α-cristobalite SiO2(101) with 4.9 single silanols per nm², band of the Si-O stretch of OH bonded to Si and Y (one mode per cell) at the reacting site after the step Y-O-H* + HfCl4 → Y-O-HfCl3* + HCl (earlier: YCp3 binds at O-H and loses Cp as CpH, then H2O replaces the grafted group's Cp with OH, releasing CpH (twice)), 1.6 nm² cell by r2SCAN+rVV10 (remark: such values missed their lab check in r2SCAN+rVV10; one OH had gained or lost an atom beforehand, which the equation doesn't show; the product may have lower forms) → harmonic wavenumber 895 cm-1, harmonic wavenumber with D in place of H 890 cm-1